DFT-r2SCAN run on gallium zinc oxide (amorphous, 2 Ga per 1 Zn), Ga atom (neighbours O at 1.77, 1.80 and 1.83 Å; nearest metal Ga at 3.09 Å; 1.73 Å from the defect) at an O vacancy (charge +1; the missing O was bonded to 2 Ga and 1 Zn; nearest metals Ga at 1.7 Å, Ga at 1.7 Å, Zn at 2.1 Å, Zn at 3.6 Å and Zn at 3.8 Å) (remark: a learned potential made the glass; this form is never the stable one in HSE06) finished: net s spin on the atom (in its PAW sphere) = 0.019 electrons, net p spin on the atom (in its PAW sphere) = 0.044 electrons, net d spin on the atom (in its PAW sphere) = 0.013 electrons
HISS + transition-state theory with r2SCAN prefactors run on interstitial H in non-crystalline In-Ga oxide of metal ratio In:Ga = 2:1, independent structural model 6 with 180 atoms (remark: a learned potential made the glass; the activation energy is too high, to judge by measurements) finished: log10 of the diffusivity's Arrhenius prefactor in cm²/s (charge +1, 100 to 400 °C) = -1.0
r2SCAN+rVV10 run on one N atom on a suspended h-BN monolayer with a B-centred tetravacancy (the B and its three nearest neighbours removed) (remark: r2SCAN+rVV10 missed the one such barrier measured; bonds of the sheet break open; changing places with one of the sheet's atoms may be far easier) finished: energy relative to the free atom (at the transition state for passing through) = -6.46 eV, energy relative to ½ N2 (at the transition state for passing through) = -1.69 eV, energy relative to an adatom on the pristine sheet (at the transition state for passing through) = -6.28 eV
HSE06 ΔSCF on r2SCAN+rVV10 geometries run on fluorinated w-ZnO(10-10), 11.9 F nm⁻², C atom (bonded to H and 2 O) of intact adsorbed HCOOH, at a coverage of 0.75/nm² (remark: its lab check passed, but had no case like this; the surface is metastable, as it has a lower form; at best metastable, as a reacted form is lower; less sure, as electrons probably drifted into a level that the hole pulls down) finished: core-level C 1s binding energy (from the vacuum level of the adsorbate-free surface, calibrated to one measured line) = 296.07 eV
RPBE//rev-vdW-DF2 run on surface reaction HCOOH* → CHOH* + O* over Mo(321) in the presence of 1.8 adsorbed acac groups per nm², 1.67 nm² cell, acac: acetylacetonate (remark: the layer has a lower arrangement that the search missed; the clean surface's cell may differ in width) finished: energy of the transition state less that on the clean surface, both relative to the gas = 0.30 eV
DFT-r2SCAN run on amorphous InGaZnO_x (In/Ga/Zn molar ratio 1/2/1), O atom (bonded to 1 In, 1 Ga and 1 Zn; 3.75 Å from the defect) at interstitial H (charge -1; as H on metal; nearest metals Zn at 1.6 Å, Ga at 1.9 Å, Ga at 3.0 Å, Ga at 3.1 Å and Ga at 3.2 Å) (remark: such values missed their lab check; a learned potential made the glass; usually not the lowest form at this charge) finished: quadrupole coupling C_Q of ¹⁷O = 6.11 MHz, field-gradient asymmetry η = 0.38
LC-ωPBE-D3(BJ)/SMD//B3LYP-D4 run on the aqueous oxidation of the In-Sb bond of In(OH)2(H2O)-SbH2 (a cluster model of InSb) by Br2, 3 further explicit waters, etchant at 1 mol/L, multistep oxidation (remark: this method missed its lab check; no saddle was found, so a constrained structure stands in for it; includes the metal's uptake of water; the metal may hold too few waters) finished: Gibbs energy of the first transition state relative to the separated reactants (Sb-Br forms and Br-Br breaks, 25 °C) = 8.7 kJ/mol
r2SCAN with half a core hole run on low-density amorphous structure of InGaZnO4 at 5.24 grams per cubic centimetre, hydroxyl's O at interstitial H (charge +1) (remark: such values missed their lab check; a learned potential made the glass; some sites aren't minima in HSE06; some sites include a lasting rearrangement of the glass) finished: shift of the onset of the O K-edge absorption (relative to the same atom without the defect, mean over the 3 sites where it's bonded to 1 In, 1 Ga and 1 Zn) = 2.19 eV, shift of the onset of the O K-edge absorption (relative to the same atom without the defect, mean over the 3 sites where it's bonded to 3 Zn) = 2.49 eV, shift of the centroid of the O K-edge absorption (relative to the same atom without the defect, mean over 36 sites) = 1.35 eV, shift of the centroid of the O K-edge absorption (relative to the same atom without the defect, lowest of 36 sites) = 0.87 eV, shift of the centroid of the O K-edge absorption (relative to the same atom without the defect, highest of 36 sites) = 1.97 eV
r2SCAN+rVV10 run on single Ta adatom on the Zn(0001) surface (remark: this method missed its lab check on metal adatoms) finished: adsorption energy from the free atom (negative if bound) = -3.907 eV
HISS run on diamond cubic Si in Fd-3m, Au on Si's site next to Se on Si's site, net spin 1 μB at charge 0 and 0 μB at charge -1 (remark: such values missed their lab check) finished: relaxation energy (charge 0, from the geometry of charge -1) = 0.16 eV, Huang Rhys factor (charge 0, from the geometry of charge -1) = 9.6, effective phonon energy (charge 0, along the 0/-1 configuration coordinate) = 17 meV, relaxation energy (charge -1, from the geometry of charge 0) = 0.14 eV, Huang Rhys factor (charge -1, from the geometry of charge 0) = 9.0, effective phonon energy (charge -1, along the 0/-1 configuration coordinate) = 16 meV
ωB97X-D3(BJ) run on gaseous PtF5I finished: dipole moment = 7.63 D
r2SCAN on r2SCAN+rVV10 geometries run on bare (111) face of Cu2O, F atom (in C2F3O2; bonded to C; one of 3 alike) of reacted CF3COOH (split into C2F3O2 (on Cu) and H (on O)), at a coverage of 0.81/nm² (remark: another termination may be more stable; the surface is metastable, as it has a lower form; includes a rearrangement of the slab; other products may be lower) finished: Bader charge of F (ground state) = -0.66 e